DFT results

compound & case & functional & net spin magnetization summed over all C sites [electrons] & net spin magnetization summed over all Pt sites [electrons] & net spin magnetization summed over all Si sites [electrons] \\
\hline
4H-SiC & Pt interstitial, 4H polytype, charge +1, spin 1/2, about C1 symmetry & DFT-HSE06 & 0.72 & 0.15 & 0.12 \\